- gaseous Mo(C6H6)(CO), name: (benzene)(carbonyl)molybdenum: G0W0@ωB97X-D3(BJ)//ωB97X-D3(BJ) (remark: not checked against measurements) negative of the energy of occupied level 1 relative to vacuum, counted from the highest, degenerate levels grouped 6.5 eV, negative of the energy of occupied level 2 relative to vacuum, counted from the highest, degenerate levels grouped 6.8 eV, negative of the energy of occupied level 3 relative to vacuum, counted from the highest, degenerate levels grouped 7.0 eV, negative of the energy of occupied level 4 relative to vacuum, counted from the highest, degenerate levels grouped 10.4 eV, negative of the energy of occupied level 5 relative to vacuum, counted from the highest, degenerate levels grouped 12.4 eV, negative of the energy of occupied level 6 relative to vacuum, counted from the highest, degenerate levels grouped 13.9 eV
- In-substituted GaN (P63mc, Ga-site dopant fraction 6.25%, dopant concentration 2.7×10²¹ cm⁻³), periodic array of neutral dopants, at the undoped r2SCAN lattice, no spin-orbit coupling: r²SCAN (remark: the same calculation in HSE06 missed its lab check) calculated energy gap change due to doping, between the band edges of host character -0.138 eV
- one N2 molecule on a free-standing h-BN sheet one atomic layer thick with a hole made by removing one N atom and its three nearest neighbours, its 6 edge atoms each bearing a single H, at the transition state for passing through: r2SCAN+rVV10 d(COM–sheet mid-plane) 0.23 Å, lateral dist. from CoM to defect center 0.05 Å, acute angle between the molecular axis and the normal to the sheet 28 degrees, sum of the net atomic Bader charges in the molecule -0.04 e, smallest separation between nitrogen in the molecule and hydrogen in the sheet 2.04 Å, N-N bond distance in the molecule 1.099 Å
- bare Ag(111), ordered monolayer of C6H6O (R-OH → RO* + ½ H2, R = phenyl), 4.63 molecules per nm², 2 per cell: rev-vdW-DF2 (remark: this kind of calculation missed its lab check; such changes were mostly too negative) ΔΦ -0.16 eV
- periodic (111) heterostructure of alternating BaTiO3 and BaZrO3 perovskite layers, 1 and 1 cation planes in turn, stress-free, space group Fm-3m, pseudocubic axes a ≤ b ≤ c: DFT-LDA (remark: the same calculation in r2SCAN+rVV10 missed its lab check) a-axis soft-mode frequency 133 cm⁻¹, soft TO mode frequency for E ∥ b 133 cm⁻¹, soft-mode frequency along the c axis 133 cm⁻¹, Δε_soft/ε_ion along a 0.63, ratio of the soft-mode dielectric strength to the ionic permittivity along b 0.63, relative weight of the soft mode in the phonon part of the permittivity (E ∥ c) 0.63
- adsorbate-free Ti (0001) facet, Cl atom (in Cl4W; bonded to W, and to 2 Ti of the surface; one of 4 alike) of the adsorbed product of the step WCl5 → WCl4* + Cl*, coverage 0.84 per nm²: r2SCAN ΔSCF on r2SCAN+rVV10 geometries (remark: its lab check passed, but had no case like this; the product may have lower forms) Cl 2p3/2 core-level binding energy (CLBE, Fermi-level reference, aligned to one measured peak) 199.73 eV
- clean (100) surface of MgO, surface O atom (bonded to 5 Mg, and to Al of the adsorbate; 0.3 Å above the adsorbate-free surface's top heavy atom) beside intact adsorbed AlEt3, coverage 0.71 per nm²: PBEsol ΔSCF on r2SCAN+rVV10 geometries (remark: its lab check passed, but had no case like this) EB(O 1s) (adsorbate-free surface E_vac = 0, calibrated to one experimental line) 534.78 eV, O 1s relative binding energy (substrate line set to zero) 0.74 eV
- amorphous ternary oxide containing gallium and zinc in a mole ratio of 1 to 2, O atom (neighbours Zn at 1.88 Å (which has 4 O), Zn at 1.98 Å (2 O), Zn at 2.01 Å (4 O), Zn at 2.12 Å (4 O); 3.12 Å from the defect) at an O vacancy with one H 2.6 Å away (charge -1; as H on metal; the missing O was bonded to 4 Zn; the metals nearest to the vacant site are Zn at 1.5 Å, Zn at 1.6 Å, Zn at 1.8 Å, Zn at 2.1 Å and Zn at 3.5 Å): LAK on r2SCAN geometries (remark: such values missed their lab check; a learned potential made the glass; metals trap two of the electrons, and in HSE06 such forms are almost never as stable as charge +1; the sign means little, as η is near 1) C_Q(¹⁷O) 1.14 MHz, electric field gradient asymmetry parameter 0.83
- gaseous TiO, name: titanium monoxide: binary-encounter-Bethe (BEB) theory on G0W0 levels//ωB97X-D3(BJ) (remark: not checked against measurements) maximum total electron-impact ionization cross section 6.36 Å², electron impact energy at maximum σ_ion 72 eV
- α-cristobalite SiO2(101) with a single-silanol surface concentration of 4.9 × 10¹⁴ cm⁻², reaction O-SiH2(NEt2)* + H2 → O-SiH3* + HNEt2 (co-reactant's ligand exchange; following O-H* + SiH2(NEt2)2 → O-SiH2(NEt2)* + HNEt2; the grafted Si is bonded to one O of the surface), 1.63 nm² cell: HSE06-D3(BJ)//r2SCAN+rVV10 with a CCSD(T) cluster correction (remark: not checked against measurements) binding energy of the reactant to the surface (negative if bound) -0.05 eV, reaction energy from separated reactants to separated products 0.95 eV, energy of the adsorbed products relative to the separated reactants, prior to desorption 0.38 eV, E_des of the gas-phase product 0.56 eV
- w-Al0.67Sc0.33N(0001) capacitor (Mo(110) electrodes, shorted, V = 0), 8 cation planes thick, ordered alloy with zigzag chains of the rarer cation, bcc Mo strained to fit the film, abrupt single-domain model, with Ru in place of the metal of the electrode's first plane at its top interface, polarized away from the top interface, planes counted from the interface that the polarization points away from: r2SCAN+rVV10 (remark: not checked against measurements; an electrode reconstructed) DOS at the Fermi level in cation layer 7 0.011 per eV per cation, DOS at the Fermi level in cation layer 8 0.050 per eV per cation
- alpha-aluminum oxide, Si atom occupying an Al lattice site, charge -1: HSE06 (partly with r2SCAN force constants) + T-matrix (remark: not checked against measurements; the defect's scattering is probably a little low; a charged defect's resonance can depend on the cell's size) first (lowest) phonon-scattering resonance frequency, from phase shifts, whether sharp or broad 5.0 THz